- nevskite (BiSe), substitutional vanadium impurity at the Bi site (site 1 of 3), 1 in 18: PET-OMat-S+D3(BJ) (machine-learned potential) ΔE_sub 0.15 eV
- trigonal InCr₂Cl₆ (P-31m): DFT-LDA density of electronic states g(E) within roughly 0.2 eV on either side of the Fermi level 0.728 states/eV per atom, spin polarization P close to the Fermi level 100 %, largest single-site spin moment (m_max) 3.571 μ_B
- rhombohedral GaPt₃Sc₄(11-20) surface (R-3m), 11.6 Å film: TASK density of electronic states g(E) within roughly 0.2 eV on either side of the Fermi level 0.495 states/eV per atom
- VAu3 (P63/mmc), (0001) surface, 6.9 Å film: r²SCAN (remark: not the ground state) density of electronic states g(E) within roughly 0.2 eV on either side of the Fermi level 0.693 states/eV per atom, spin polarization P close to the Fermi level 52.82 %, largest single-site spin moment (m_max) 2.676 μ_B
- tetragonal PbB₂Se₄ (I422), P_{Se}, 1 in 16: r2SCANh calculated largest Eg near the Fermi energy 1.506 eV, calculated HOMO-LUMO gap 0.569 eV, net spin magnetisation per cell 1 μ_B, largest single-site spin moment (m_max) 0.252 μ_B
- triclinic GaIn₃As₃Sb (P1), neutral Asᵢ, 32-atom cell, from the pure elements: r²SCAN formation energy 1.86 eV
- hexagonal Ga₉Ni₂Sr (P6/mmm): GGA-PBEsol density of electronic states g(E) within roughly 0.4 eV on either side of the Fermi level 0.338 states/eV per atom
- monoclinic Cr₃KS₅ (C2/m), neutral V_{S} (site 4 of 5), 36-atom cell: GGA-PBEsol (remark: not the ground state) net spin magnetisation per cell 36 μ_B, largest single-site spin moment (m_max) 2.906 μ_B
- trigonal RhCsSe₂ (P-3m1): GGA-PBEsol elastic Debye temperature θD 245.8 K
- monoclinic CuRbTe₃(001) surface (C2/c), 7.7 Å film: vdW-DF3-opt2 ionisation energy 4.80 eV
- tetragonal Hf₄SiP(101) surface (P4/mcc), 10.1 Å film: rev-vdW-DF2 (remark: doubtful: it includes the strain energy of another functional's geometry) surface energy 2.33 J/m^2
- trigonal SnNb₆S₈ (P-3), P_{S} (6-fold site), 1 in 16: optB86b-vdW density of electronic states g(E) within roughly 0.4 eV on either side of the Fermi level 0.381 states/eV per atom
- SrCa2O3 (P-3m1), Se substituting for O (next to 3 Ca and 3 Sr), 1 in 12: HSE calculated largest Eg near the Fermi energy 4.250 eV, calculated HOMO-LUMO gap 4.250 eV
- monoclinic Sn₃TaS₄Se₄ (Pm): r2SCAN+D3(BJ) density of electronic states g(E) within roughly 0.4 eV on either side of the Fermi level 0.215 states/eV per atom
- tetragonal ZnRh₃La₂Si₄ (P-4m2): HSE density of electronic states g(E) within roughly 0.4 eV on either side of the Fermi level 0.494 states/eV per atom
- orthorhombic Bi₂MgBa₂ (Ibam): PET-OMat-S (machine-learned potential) isotropic shear modulus μ (Hill approximation) 12.90 GPa, VRH-averaged elastic modulus E 33.31 GPa, ν_VRH 0.291, longitudinal wave speed cL in a polycrystal 2.733 km/s, S-wave velocity of the polycrystalline material 1.483 km/s, elastic Debye temperature θD 143.3 K
- cubic GaPtGe(110) surface (F-43m), 10.5 Å film: GGA-PBEsol surface energy 1.13 J/m^2
- trigonal Ga₅In₃Se₅S₃ (P3m1), As_{Se} (site 5 of 5), 1 in 15: r2SCAN+D3(BJ)-ATM ΔE_sub 2.06 eV
- tetragonal RuLaMgBaO₆ (I-4), Cs_{Ba}, 1 in 4: HSE (remark: not the ground state; doubtful: it includes the strain energy of another functional's geometry) ΔE_sub 6.43 eV
- orthorhombic RhMg₂Ca (Pnma), neutral V_{Rh}, 32-atom cell: HSE density of electronic states g(E) within roughly 0.4 eV on either side of the Fermi level 0.422 states/eV per atom
- tetragonal Fe₄Ge(110) surface (I4/m), 4.4 Å film: GGA-PBEsol surface energy 3.15 J/m^2
- Sc5S6 (C2/m), In substituting for Sc (site 3 of 3), 1 in 15: PET-OMAD-S (machine-learned potential) ΔE_sub 4.33 eV
- monoclinic In₆Cu₄IrCo (C2/m): N12 density of electronic states g(E) within roughly 0.4 eV on either side of the Fermi level 0.370 states/eV per atom
- ScNbB3 (Cmcm): optPBE-vdW (remark: doubtful: it includes the strain energy of another functional's geometry) E_f -0.81 eV per atom
- orthorhombic Pt₈Ba₄As₃P (C222): HSE calculated bandgap 0.00 eV
- monoclinic Sc₅AsTe₅(100) surface (C2/m), 12.0 Å film: SOGGA work function Φ 3.94 eV
- triclinic CdAuKSe₂ (P-1), Ca_{K}, 1 in 6: r²SCAN (remark: doubtful: it includes the strain energy of another functional's geometry) ΔE_sub 0.14 eV
- RuRhPtAl3 (Amm2): PET-OMAD-S (machine-learned potential) (remark: without LO-TO splitting) top zone-centre optical mode 343 cm-1
- In3GaNAs3 (Cm), (010) surface, 6.0 Å film: r²SCAN electron affinity χ 4.39 eV
- β-TeO₃, Ru_{Te}, 1 in 8: mBJ net spin magnetisation per cell 2 μ_B, largest single-site spin moment (m_max) 1.256 μ_B
- monoclinic FeU₂S₅ (C2/c): GGA-PBEsol lattice parameter a 14.19 Å, b-axis lattice constant 5.691 Å, unit-cell parameter c 6.894 Å
- hexagonal Al₃PtY₃Si₂ (P-62m), neutral Yᵢ, 27-atom cell, from the pure elements: PET-MAD-S 1.6 (machine-learned potential) formation energy 5.87 eV